Stillinger-Weber (force field) run on CdHgZnTe₃ (space group P3m1), -0.8% [11-20] uniaxial strain finished: E_strained − E_unstrained = 0.346 meV per atom, stress along the uniaxial loading direction (positive for tension) = -0.438 GPa
PET-MAD-S 1.6 (machine-learned potential) run on AuNiPdSn (space group P3m1), biaxially strained by -1.2% in the (11-20) plane finished: E_strained − E_unstrained = 2.009 meV per atom, avg. in-plane stress (+ = tension) = -1.563 GPa